Calculated properties

When Zn-doped m-ZrO₂ (P21/c), 3.12 cat% Zn, with 1.56% compensating O vacancies (epitaxially strained to the (001) plane of the polar phase at +2% biaxial strain, in its own lowest-energy orientation, single Zr₃₁ZnO₆₃ SQS) is calculated with LDA (remark: not checked against measurements), the shortest pseudocubic lattice parameter is 5.109 Å, the second-longest pseudocubic lattice parameter is 5.114 Å and the maximum pseudocubic lattice parameter is 5.310 Å.
We ran PBEsol on antipolar orthorhombic (Pbca) ZrO2 with In on 6.25% of the cation sites and compensating vacancies on 1.56% of the O sites (clamped to the polar phase's (111) plane at +2% biaxial strain, in its own lowest orientation, one quasi-random Zr30In2O63 cell) (remark: not checked against measurements) and found that its shortest pseudocubic lattice parameter is 5.080 Å, its second-longest pseudocubic lattice parameter is 5.137 Å and its maximum pseudocubic lattice parameter is 5.286 Å.
When Nd:ZrO₂ in the antipolar Pbca phase, 6.25 cation% Nd, with compensating V_O on 1.56% of O sites (epitaxially strained to the (111) plane of the polar phase at +2% biaxial strain, in its own lowest-energy orientation, single Zr₃₀Nd₂O₆₃ SQS) is calculated with r2SCAN+rVV10 (remark: not checked against measurements), the shortest pseudocubic lattice parameter is 5.107 Å, the second-longest pseudocubic lattice parameter is 5.155 Å and the maximum pseudocubic lattice parameter is 5.320 Å.
When antipolar Pbca Hf₀.₅Zr₀.₅O₂ co-doped with 3.12% Sc on the cation sublattice and 1.56% F on the anion sublattice (σ = 0, single SQS configuration, Zr₁₆Hf₁₅ScO₆₃F) is calculated with r2SCAN+rVV10 (remark: not checked against measurements), the shortest pseudocubic lattice parameter is 5.012 Å, the second-longest pseudocubic lattice parameter is 5.069 Å and the maximum pseudocubic lattice parameter is 5.238 Å.